When NiBSe3 in C2/m is calculated with r²SCAN+rVV10, the linear pressure coefficient of Eg is -22.4 meV/GPa, the theoretical derivative of the band gap with respect to ln V is 0.74 eV, the theoretical dE_g^dir/d ln V is 1.74 eV and the bulk modulus B is 33.1 GPa.
We ran r²SCAN+rVV10 shifted to the HSE06 gap on RbNa2GaI4 in P2/m and found that its RI (long-wavelength limit) is 1.99, its high-frequency dielectric constant is 3.97, its index of refraction n for 589 nm light is 2.08, its Δn(λ → ∞) is 0.047, its birefringence Δn at 589 nm is 0.060 and its Abbe coefficient is 15.
We ran r2SCAN meta-GGA on TaNb15 in Cmmm and found that its ωp is 7.55 eV, its root-mean-square Fermi velocity is 5.34 ×10⁵ m/s, its ρλ is 4.98 ×10⁻¹⁶ Ω m², its lowest Drude plasma frequency is 7.13 eV, its maximum Drude plasma frequency is 8.23 eV and its figure of merit ρλ along the optimal transport axis is 4.19 ×10⁻¹⁶ Ω m².
We ran r²SCAN+rVV10 shifted to the HSE06 gap on CsYMnS3 in Cmcm and found that its refractive index at 589 nm for light polarized along a is 2.30, its refractive index nb at 589 nm is 2.12 and its refractive index at 589 nm for light polarized along c is 2.33.
When Sc2MgRh3 in P-3m1 is calculated with r2SCAN meta-GGA, the ωp is 4.58 eV, the root-mean-square Fermi velocity is 6.65 ×10⁵ m/s, the ρλ is 16.4 ×10⁻¹⁶ Ω m², the lowest Drude plasma frequency is 4.26 eV, the maximum Drude plasma frequency is 4.73 eV and the figure of merit ρλ along the optimal transport axis is 15.4 ×10⁻¹⁶ Ω m².
When Sr3Ga2GeSi in Imm2 is calculated with r2SCAN meta-GGA, the g(EF) is 0.27 per eV per atom.
When Na2NiIrO4 in P2/m is calculated with r²SCAN+U, the Bader volume averaged over Na sites is 7.5 Å^3, the Bader volume averaged over Ni sites is 9.1 Å^3, the Bader volume averaged over Ir sites is 12.8 Å^3 and the Bader volume averaged over O sites is 12.2 Å^3.
We ran r²SCAN+rVV10 on CsCuZrTeS2 in Cmcm and found that its CIELAB lightness L* is 64, its CIELAB a* is 4, its color parameter b* is -3 and its C*ab is 5.
We ran r2SCAN meta-GGA on LaMg8Pd4 in I4/mmm and found that its abs(CQ) for Pd is 141 MHz and its highest-frequency Pd NQR line is 41.1 MHz.
When Li2Sr3In in P-3m1 is calculated with r2SCAN meta-GGA, the partial DOS of Sr 4d states at EF per eV and Sr atom is 0.78, the partial DOS of In 5s states at EF per eV and In atom is 0.022 and the partial DOS of In 5p states at EF per eV and In atom is 0.95.
When Cs2RbSb2Cl9 in P-3m1 is calculated with r²SCAN+rVV10, the Sb–Cl nearest-neighbor distance is 2.51 angstrom, the Cs–Cl nearest-neighbor distance is 3.71 angstrom and the Rb–Cl nearest-neighbor distance is 3.72 angstrom.
When TlZnAlF6 in Imma is calculated with r2SCAN meta-GGA, the E_hull is 8 meV atom⁻¹, the cohesive energy of the solid is 4.43 eV atom⁻¹, the volumetric mass density is 5.43 g/cm3 and the formation energy per atom including spin-orbit coupling is -3.023 eV atom⁻¹.